Simulation summary

formula, space group, system, theory, mean atomic volume [A^3/atom]
Pd2CoTi2Si4, P-3m1, uniaxial strain ∥ [11-20]: -0.8%, HISS, 15.1
PtRuTaMg, F-43m, -, r2SCAN, 15.6
CdPdY, P-62m, -, PET-MAD-S 1.6 (machine-learned potential), 21.6
YPtP, P-6m2, -, r2SCAN, 19.0
PdPtFe6, Cm, -, MACE-MPA-0 (machine-learned potential), 13.0
Ge4SiC5, Cm, +1% uniaxial strain along [010], PBEsol, 11.7
SnAl2PbO6, Amm2, -, HSE06, 11.2
CuSc6TeSe, P-62m, -, r2SCAN, 20.9
HoAs2O4Cl, P4/mmm, -, PBEsol, 13.6
AuNi4In, Cmmm, -, PET-OMat-S (machine-learned potential), 13.4
Pb7SnS6Se2, C2/m, -1% biaxial strain in the (100) plane, PBEsol, 25.9
Fe7ScZr, Cm, -, r2SCAN, 13.9